DFT results

Within DFT-LDA, Nb₄Ir₃Pt in No. 10 (remark: doubtful: it includes the strain energy of another functional's geometry) is found to have a formation energy of -0.58 eV/atom.